rhombohedral ZnCd₄S₂Te₃ in R3m by PET-MAD-S 1.6 (machine-learned potential) → arithmetic mean of the Voigt and Reuss shear moduli 16.31 GPa, Hill Young's modulus EH 43.77 GPa, elastic tensor component C11 71.86 GPa, elastic tensor component C12 33.11 GPa, elastic tensor component C13 30.91 GPa, elastic tensor component C33 82.23 GPa
orthorhombic Nb₂Ni₃ intermetallic in Immm by MACE-MPA-0 (machine-learned potential) → arithmetic mean of the Voigt and Reuss shear moduli 63.63 GPa, Hill Young's modulus EH 171.9 GPa, Poisson's ratio νH in the Hill approximation 0.351, longitudinal wave velocity of the polycrystalline aggregate 5.631 km s⁻¹, vt (polycrystal) 2.700 km s⁻¹, elastic-constant Debye temperature TD 377.1 K [measured: Nb2Ni3 (amorphous): Young's modulus = 125 GPa]